DFT results

At the optB88-vdW//rev-vdW-DF2 level, Zn adatom layer on the (0001) face of cobalt (cell cross-section 0.85 nm^2) (remark: not checked against measurements) shows a mean adsorption energy per adsorbate (negative if bound) (1.2 per nm²) of -1.36 eV, a mean adsorption energy per adsorbate (negative if bound) (11.8 per nm²) of -1.49 eV, a mean adsorption energy per adsorbate (negative if bound) (14.1 per nm²) of -1.51 eV, a mean adsorption energy per adsorbate (negative if bound) (16.5 per nm²) of -1.48 eV and a mean adsorption energy per adsorbate (negative if bound) (18.8 per nm²) of -1.47 eV.
At the optB88-vdW//rev-vdW-DF2 level, an adlayer of NH3 on Si-terminated TiSi(210) (axes b < c < a) (0.97 nm² cell) (remark: not checked against measurements) shows a mean adsorption energy per adsorbate (negative if bound) (7.2 per nm²) of -0.63 eV and a mean adsorption energy per adsorbate (negative if bound) (8.2 per nm²) of -0.54 eV.